* V2CrCu [P4/mmm]: r2SCAN meta-GGA volumetric mass density 7.326 g/cm³, mean distance to the closest neighbouring atom 2.521 Å, lattice constant a 4.054 Å, c-axis length 2.999 Å, mean distance d_avg of the 8 nearest atoms from the Cu site 2.521 Å